Computed values

When cubic Sc₃BiO (scandium bismuth oxide) (Pm3̄m) is calculated with WC, the density of states N(E) averaged over approximately EF ± 0.2 eV is 1.162 states/eV per atom.
When orthorhombic Pt-Ni-Mg compound Pt₃Ni₃Mg₂ (Pmmm) is calculated with SevenNet-0 (machine-learned potential), the lowest zone-center optical phonon frequency (negative if imaginary) is 64.97 cm^-1.